Calculated properties

When Cl6 Ga1 Np1 Pb1 in P-31c is calculated with r2SCAN+U, the lead 6s occupation number per atom is 2.0, the DOS-weighted average of E − E_VBM over occupied Pb 6s states is -7.26 eV, the lead 6p occupation number per atom is 1.2, the gallium 4s occupation number per atom is 2.0, the DOS-weighted average of E − E_VBM over occupied Ga 4s states is -3.49 eV and the gallium 4p occupation number per atom is 0.7.
When Ba5GeSi2 in I4/mcm is calculated with r²SCAN, the silicon 3p occupation number per atom is 4.0 and the normalized first moment of the occupied Si 3p projected density of states about EF is -1.58 eV.
When Au4 Ca1 Mg2 in I4/mmm is calculated with r²SCAN, the gold 5d occupation number per atom is 9.8 and the normalized first moment of the occupied Au 5d projected density of states about EF is -4.80 eV.
When Bi1 O6 Ru1 Sb1 in P-31c is calculated with r²SCAN, the antimony 5s occupation number per atom is 0.7, the DOS-weighted average of E − E_VBM over occupied Sb 5s states is -9.26 eV, the antimony 5p occupation number per atom is 1.0, the DOS-weighted average of E − E_VBM over occupied Sb 5p states is -6.46 eV, the oxygen 2p occupation number per atom is 5.0 and the DOS-weighted average of E − E_VBM over occupied O 2p states is -4.51 eV.
We ran r²SCAN on N1 Ni3 Pd1 in Cmmm and found that its nickel 3d occupation number per atom is 8.7, its normalized first moment of the occupied Ni 3d projected density of states about EF is -1.90 eV, its palladium 4d occupation number per atom is 9.4, its normalized first moment of the occupied Pd 4d projected density of states about EF is -2.74 eV, its nitrogen 2p occupation number per atom is 4.3 and its normalized first moment of the occupied N 2p projected density of states about EF is -6.81 eV.
When YNi4Ga in Cmmm is calculated with r²SCAN, the gallium 4p occupation number per atom is 2.6 and the normalized first moment of the occupied Ga 4p projected density of states about EF is -3.67 eV.
When NaDy(SO4)2·H2O in P3121 is calculated with r²SCAN, the oxygen 2p occupation number per atom is 4.9 and the DOS-weighted average of E − E_VBM over occupied O 2p states is -2.77 eV.
We ran r2SCAN+rVV10 on K2ThSnS4 in P2/m and found that its potassium 3p occupation number per atom is 6.0, its DOS-weighted average of E − E_VBM over occupied K 3p states is -13.89 eV, its thorium 6d occupation number per atom is 2.3, its thorium 5f occupation number per atom is 0.6, its DOS-weighted average of E − E_VBM over occupied Th 5f states is -2.10 eV and its tin 5s occupation number per atom is 1.9.
We ran r2SCAN+rVV10 on Sb2 Sn1 Te4 in R-3m and found that its tellurium 5s occupation number per atom is 1.8, its DOS-weighted average of E − E_VBM over occupied Te 5s states is -11.48 eV, its tellurium 5p occupation number per atom is 4.3 and its DOS-weighted average of E − E_VBM over occupied Te 5p states is -2.98 eV.
When Mg5 Zn3 in I4/mcm is calculated with r²SCAN, the zinc 3d occupation number per atom is 10 and the normalized first moment of the occupied Zn 3d projected density of states about EF is -7.66 eV.
When Co1 Pt3 Sb8 in R-3 is calculated with r²SCAN, the antimony 5p occupation number per atom is 3.3 and the normalized first moment of the occupied Sb 5p projected density of states about EF is -3.10 eV.
We ran r²SCAN on Ag5 Al1 Ga1 in Cmcm and found that its aluminum 3p occupation number per atom is 2.6 and its normalized first moment of the occupied Al 3p projected density of states about EF is -3.39 eV.
We ran r²SCAN on La6 Ni1 Sn2 in Fm-3m and found that its tin 5s occupation number per atom is 1.4, its normalized first moment of the occupied Sn 5s projected density of states about EF is -7.03 eV, its tin 5p occupation number per atom is 3.0 and its normalized first moment of the occupied Sn 5p projected density of states about EF is -1.77 eV.
We ran r²SCAN on Cd1 Mg1 O4 Sn1 in Imma and found that its cadmium 4d occupation number per atom is 9.9, its DOS-weighted average of E − E_VBM over occupied Cd 4d states is -5.98 eV, its tin 5s occupation number per atom is 0.7, its DOS-weighted average of E − E_VBM over occupied Sn 5s states is -5.92 eV, its tin 5p occupation number per atom is 0.9 and its DOS-weighted average of E − E_VBM over occupied Sn 5p states is -3.33 eV.
We ran r²SCAN on Nb15Mo in Cmmm and found that its niobium 4d occupation number per atom is 4.2, its normalized first moment of the occupied Nb 4d projected density of states about EF is -1.68 eV, its molybdenum 4d occupation number per atom is 5.3 and its normalized first moment of the occupied Mo 4d projected density of states about EF is -1.86 eV.
When In5 Nb1 Zr6 in Cmmm is calculated with r²SCAN, the zirconium 4d occupation number per atom is 3.1, the normalized first moment of the occupied Zr 4d projected density of states about EF is -1.55 eV, the niobium 4d occupation number per atom is 4.3, the normalized first moment of the occupied Nb 4d projected density of states about EF is -1.33 eV, the indium 5s occupation number per atom is 1.1 and the normalized first moment of the occupied In 5s projected density of states about EF is -6.13 eV.
When Br3 In1 Tl2 in R-3c is calculated with r2SCAN+rVV10, the bromine 4p occupation number per atom is 5.3 and the DOS-weighted average of E − E_VBM over occupied Br 4p states is -2.99 eV.
When As2 Hg1 in C2/m is calculated with r2SCAN+rVV10, the mercury 5d occupation number per atom is 9.9, the normalized first moment of the occupied Hg 5d projected density of states about EF is -7.51 eV, the arsenic 4s occupation number per atom is 1.8, the normalized first moment of the occupied As 4s projected density of states about EF is -10.92 eV, the arsenic 4p occupation number per atom is 3.5 and the normalized first moment of the occupied As 4p projected density of states about EF is -3.53 eV.
We ran r²SCAN on Ag2 Ba6 Pt1 Rh1 in P21/c and found that its barium 5p occupation number per atom is 6.0, its normalized first moment of the occupied Ba 5p projected density of states about EF is -14.12 eV, its rhodium 4d occupation number per atom is 9.1, its normalized first moment of the occupied Rh 4d projected density of states about EF is -1.73 eV, its platinum 5d occupation number per atom is 9.5 and its normalized first moment of the occupied Pt 5d projected density of states about EF is -2.92 eV.
When Pt1 Ti1 V2 in Ama2 is calculated with r²SCAN, the titanium 3d occupation number per atom is 3.0, the normalized first moment of the occupied Ti 3d projected density of states about EF is -1.90 eV, the vanadium 3d occupation number per atom is 3.9, the normalized first moment of the occupied V 3d projected density of states about EF is -1.68 eV, the platinum 5d occupation number per atom is 8.8 and the normalized first moment of the occupied Pt 5d projected density of states about EF is -4.68 eV.
When Pt5 Rh1 in P4/mmm is calculated with r²SCAN, the rhodium 4d occupation number per atom is 8.1, the normalized first moment of the occupied Rh 4d projected density of states about EF is -2.90 eV, the platinum 5d occupation number per atom is 8.9 and the normalized first moment of the occupied Pt 5d projected density of states about EF is -3.47 eV.
We ran r2SCAN+rVV10 on Cu1 S5 Sn2 Ti1 in Cmc21 and found that its copper 3d occupation number per atom is 9.6, its normalized first moment of the occupied Cu 3d projected density of states about EF is -2.48 eV, its titanium 3d occupation number per atom is 2.7, its normalized first moment of the occupied Ti 3d projected density of states about EF is -2.99 eV, its tin 5s occupation number per atom is 1.7 and its normalized first moment of the occupied Sn 5s projected density of states about EF is -5.83 eV.
We ran r²SCAN on Au1 Er1 Ni4 in F-43m and found that its erbium 5d occupation number per atom is 2.5, its normalized first moment of the occupied Er 5d projected density of states about EF is -2.81 eV, its nickel 3d occupation number per atom is 8.9, its normalized first moment of the occupied Ni 3d projected density of states about EF is -1.62 eV, its gold 5d occupation number per atom is 9.6 and its normalized first moment of the occupied Au 5d projected density of states about EF is -4.73 eV.
We ran r²SCAN on Al1 In3 Zr12 in P4/mmm and found that its aluminum 3p occupation number per atom is 2.4 and its normalized first moment of the occupied Al 3p projected density of states about EF is -2.23 eV.